baddeleyite-type hafnium(IV) oxide, La substituting for Hf adjacent to W substituting for Hf, charge +2, spin 1/2, about C1 symmetry, nucleus: O with 3 Hf at 2.04 to 2.14 Å, 2.83 Å from the atom with the most spin
functional: r²SCAN on HSE06 geometries
remark: in a test radical the isotropic part was over 25% off the all-electron value
isotropic ¹⁷O HFCC: -3.78 MHz
axial component of the ¹⁷O hyperfine tensor, (A∥ − A_iso)/2: -3.63 MHz